formula, space group, case, functional, remark, result
ordered Pd4Te0.5S0.5, P-4, strained +3% in shear between [110] and [001], DFT-PBEsol, -, D(E) averaged from about 0.2 eV below to about 0.2 eV above EF 0.467 states/eV per atom; E_strain 1.964 meV/atom; σ_shear 1.327 GPa
V5Ir, Cmmm, "+3% biaxial strain in (100), no Poisson relaxation", DFT-r2SCAN, doubtful, E_strain 35.07 meV/atom